With PBEsol+DMFT, we obtain for TiVW in P3m1 a largest lasting magnetic moment of any d shell in the paramagnetic regime of 0.315 μB, a largest equal-time local magnetic moment of any d shell of 1.904 μB and a quasiparticle mass renormalization of 1.213.

With PBEsol+DMFT, we obtain for TiPtZn in Cmcm a largest lasting magnetic moment of any d shell in the paramagnetic regime of 0.103 μB, a largest equal-time local magnetic moment of any d shell of 1.624 μB and a quasiparticle mass renormalization of 1.148.

Calculations on W$_{3}$VCN in Imm2 (ε$_{biax}$ = -1.5% in the (010) plane) with PBEsol+DMFT yield a largest lasting magnetic moment of any d shell in the paramagnetic regime of 0.167 μB, a largest equal-time local magnetic moment of any d shell of 1.780 μB and a quasiparticle mass renormalization of 1.107.

Calculations on RuCo2Ni2 in C2/m with PBEsol+DMFT yield a largest lasting magnetic moment of any d shell in the paramagnetic regime of 0.993 μB, a largest equal-time local magnetic moment of any d shell of 1.697 μB and a quasiparticle mass renormalization of 2.351.

Calculations on Hf2VIn in P4/mmm with PBEsol+DMFT yield a largest lasting magnetic moment of any d shell in the paramagnetic regime of 0.898 μB, a largest equal-time local magnetic moment of any d shell of 2.021 μB and a quasiparticle mass renormalization of 1.595.

Calculations on Hf$_{3}$V$_{2}$CN$_{4}$ in P3m1 with PBEsol+DMFT yield a largest lasting magnetic moment of any d shell in the paramagnetic regime of 0.281 μB, a largest equal-time local magnetic moment of any d shell of 1.721 μB and a quasiparticle mass renormalization of 1.151.

With PBEsol+DMFT, we obtain for BaSrCrTaO$_{6}$ in F$\bar{4}$3m (remark: not the ground state) a largest lasting magnetic moment of any d shell in the paramagnetic regime of 2.900 μB and a largest equal-time local magnetic moment of any d shell of 3.049 μB.

With PBEsol+DMFT, we obtain for Cu3Au-type CrPt$_{3}$ a largest lasting magnetic moment of any d shell in the paramagnetic regime of 3.529 μB and a largest equal-time local magnetic moment of any d shell of 3.771 μB.

With PBEsol+DMFT, we obtain for Zr$_{2}$Ni$_{4}$ZnAl in P$\bar{3}$m1 a largest lasting magnetic moment of any d shell in the paramagnetic regime of 0.053 μB, a largest equal-time local magnetic moment of any d shell of 1.009 μB and a quasiparticle mass renormalization of 1.125.

Calculations on VAg in Pmma with PBEsol+DMFT yield a largest lasting magnetic moment of any d shell in the paramagnetic regime of 0.855 μB, a largest equal-time local magnetic moment of any d shell of 2.192 μB and a quasiparticle mass renormalization of 1.873.

With PBEsol+DMFT, we obtain for Ta$_{2}$V$_{3}$Al in R$\bar{3}$m a largest lasting magnetic moment of any d shell in the paramagnetic regime of 0.246 μB, a largest equal-time local magnetic moment of any d shell of 1.874 μB and a quasiparticle mass renormalization of 1.216.

With PBEsol+DMFT, we obtain for TiPd$_{2}$ in I4/mmm a largest lasting magnetic moment of any d shell in the paramagnetic regime of 0.148 μB, a largest equal-time local magnetic moment of any d shell of 1.590 μB and a quasiparticle mass renormalization of 1.146.

Calculations on RhAl in P4/mmm (at the lattice parameters of AgAl) with PBEsol+DMFT yield a largest lasting magnetic moment of any d shell in the paramagnetic regime of 0.083 μB, a largest equal-time local magnetic moment of any d shell of 1.202 μB and a quasiparticle mass renormalization of 1.173.

With PBEsol+DMFT, we obtain for PdNi2Ga in P4/mmm a largest lasting magnetic moment of any d shell in the paramagnetic regime of 0.266 μB, a largest equal-time local magnetic moment of any d shell of 1.020 μB and a quasiparticle mass renormalization of 1.982.

Calculations on Ti$_{2}$NbSi$_{2}$ in P4/mbm with PBEsol+DMFT yield a largest lasting magnetic moment of any d shell in the paramagnetic regime of 0.055 μB, a largest equal-time local magnetic moment of any d shell of 1.752 μB and a quasiparticle mass renormalization of 1.122.

Calculations on MnCuPtAu in Pmmm with PBEsol+DMFT yield a largest lasting magnetic moment of any d shell in the paramagnetic regime of 3.978 μB and a largest equal-time local magnetic moment of any d shell of 4.062 μB.

With PBEsol+DMFT, we obtain for SrCu$_{2}$O$_{3}$ in Cmmm (at 5 gigapascals) a largest lasting magnetic moment of any d shell in the paramagnetic regime of 0.782 μB and a largest equal-time local magnetic moment of any d shell of 0.916 μB.

Calculations on CrPd$_{3}$ in Pm$\bar{3}$m (at the lattice parameters of CrRh$_{3}$) with PBEsol+DMFT yield a largest lasting magnetic moment of any d shell in the paramagnetic regime of 3.976 μB and a largest equal-time local magnetic moment of any d shell of 4.125 μB.

Calculations on Mg$_{6}$NiPtPd$_{4}$ in I4/mmm (-0.8% axial strain in the [001] direction) with PBEsol+DMFT yield a largest lasting magnetic moment of any d shell in the paramagnetic regime of 0.085 μB, a largest equal-time local magnetic moment of any d shell of 0.872 μB and a quasiparticle mass renormalization of 1.089.

With PBEsol+DMFT, we obtain for VSn in P6/mmm a largest lasting magnetic moment of any d shell in the paramagnetic regime of 0.475 μB, a largest equal-time local magnetic moment of any d shell of 1.980 μB and a quasiparticle mass renormalization of 1.553.

With PBEsol+DMFT, we obtain for ZrWCoSi$_{2}$ in F222 a largest lasting magnetic moment of any d shell in the paramagnetic regime of 0.615 μB, a largest equal-time local magnetic moment of any d shell of 1.521 μB and a quasiparticle mass renormalization of 1.523.

Calculations on CrSiTe$_{3}$ in R$\bar{3}$ with PBEsol+DMFT yield a largest lasting magnetic moment of any d shell in the paramagnetic regime of 3.450 μB and a largest equal-time local magnetic moment of any d shell of 3.644 μB.

Calculations on HfNb$_{2}$MoO$_{6}$ in R3 with PBEsol+DMFT yield a largest lasting magnetic moment of any d shell in the paramagnetic regime of 1.465 μB and a largest equal-time local magnetic moment of any d shell of 1.961 μB.

With PBEsol+DMFT, we obtain for V$_{2}$AlC MAX phase in P6$_{3}$/mmc (ε$_{biax}$ = -1% in the (10$\bar{1}$0) plane) a largest lasting magnetic moment of any d shell in the paramagnetic regime of 0.162 μB, a largest equal-time local magnetic moment of any d shell of 1.787 μB and a quasiparticle mass renormalization of 1.212.

Calculations on Ta$_{5}$Ru in C2/m with PBEsol+DMFT yield a largest lasting magnetic moment of any d shell in the paramagnetic regime of 0.000 μB, a largest equal-time local magnetic moment of any d shell of 1.508 μB and a quasiparticle mass renormalization of 1.013.

Calculations on TiPtGe in P$\bar{6}$m2 with PBEsol+DMFT yield a largest lasting magnetic moment of any d shell in the paramagnetic regime of 0.155 μB, a largest equal-time local magnetic moment of any d shell of 1.630 μB and a quasiparticle mass renormalization of 1.153.

With PBEsol+DMFT, we obtain for TiAu$_{2}$ in I4/mmm a largest lasting magnetic moment of any d shell in the paramagnetic regime of 0.409 μB, a largest equal-time local magnetic moment of any d shell of 1.687 μB and a quasiparticle mass renormalization of 1.476.

Calculations on lithium niobite (LiNbO$_{2}$) with PBEsol+DMFT yield a largest lasting magnetic moment of any d shell in the paramagnetic regime of 0.000 μB and a largest equal-time local magnetic moment of any d shell of 1.510 μB.

Calculations on GeNb2SiSb2 in P-4m2 with PBEsol+DMFT yield a largest lasting magnetic moment of any d shell in the paramagnetic regime of 0.047 μB, a largest equal-time local magnetic moment of any d shell of 1.719 μB and a quasiparticle mass renormalization of 1.074.

With PBEsol+DMFT, we obtain for Ta2FeMo2Ni in C2/m a largest lasting magnetic moment of any d shell in the paramagnetic regime of 0.354 μB, a largest equal-time local magnetic moment of any d shell of 1.825 μB and a quasiparticle mass renormalization of 1.222.

With PBEsol+DMFT, we obtain for Nb$_{6}$CN$_{5}$ in P$\bar{3}$1m a largest lasting magnetic moment of any d shell in the paramagnetic regime of 0.067 μB, a largest equal-time local magnetic moment of any d shell of 1.590 μB and a quasiparticle mass renormalization of 1.077.

With PBEsol+DMFT, we obtain for VAl in Cmmm a largest lasting magnetic moment of any d shell in the paramagnetic regime of 0.270 μB, a largest equal-time local magnetic moment of any d shell of 1.875 μB and a quasiparticle mass renormalization of 1.326.